First-principles data

| formula | symmetry | system | method | remark | average DOS within approximately ±0.4 eV of the Fermi level [states/eV per atom] |
|---|---|---|---|---|---|
| HfPd3 | Pm-3m | Ti substituting for Hf, 1 in 8 | PBEsol | doubtful: the average over energy may be far from the value at the Fermi level itself, and can even change the other way | 0.381 |
| LaSnBi₂ | P4/mmm | neutral native tin interstitial (Snᵢ), 32-atom simulation cell | r2SCAN+SOC | - | 0.535 |
| KSrNb₂O₆ | Cmmm | substitutional sulfur on the oxygen site (SO) (site 2 of 2), site fraction 1/18 | r2SCAN | - | 0.183 |
| Ga₂AlN₂As | P3m1 | substitutional sulfur on the arsenic site (SAs) (next to 1 Al and 3 Ga), 25% S doping | mBEEF | doubtful: the cells may differ in a second way, such as a distortion that only some of them made, so their differences needn't come from the stated change | 0.127 |